DFT results

[HSEsol] Nb4N5 (space group I4/m), +1.5% uniaxial strain along [100], other dimensions held: calculated bandgap = 0.0 eV
[HSE06] Sn2CSi5 (space group P-42m): calculated bandgap = 0.0 eV
[TM] Ti3TaNb2W3Al3 (space group Cmm2): calculated bandgap = 0.0 eV
[DD-PBE0] LiZrPtGa (space group F-43m), (001) in-plane biaxial strain of +1.5%: calculated bandgap = 1.6 eV
[HSE06] Cs2K2BeAs2 (space group R-3m): calculated bandgap = 1.4 eV
[HSE06] CsLiGeF6 (space group P312), (0001) in-plane biaxial strain of +3%: calculated bandgap = 8.4 eV
[HSEsol] Ga5As4Sb (space group I-4m2), on the lattice of In5As4Sb: calculated bandgap = 0.0 eV
[r2SCAN] In6AlP6Sb (space group R3m): calculated bandgap = 0.0 eV